r2SCAN on r2SCAN+rVV10 geometries gives a C atom (bonded to 2 H, C and Zn; C-C 1.53 Å, C-Zn 1.96 Å) of intact adsorbed ZnEt2 on fluorinated monoclinic HfO2(-111), with 18.3 F per nm² (coverage 0.76 per nm²) (remark: the surface is metastable, as it has a lower form; a bond of the surface opens) a ground-state partial charge on C from Bader analysis of -0.26 e, a QTAIM charge of C in the presence of the core hole, including the hole's charge of -1.12 e and an adsorbate Bader electron gain in the core-hole state (overstates charge transfer) of 0.13.